Calculated properties

rev-vdW-DF2 run on rhombohedral ScGeBiTe4 [R3m], gallium substituting for scandium (Ga_Sc), 1-in-4 replacement finished: computed ε(lowest unoccupied) − ε(highest occupied) = 0.171 eV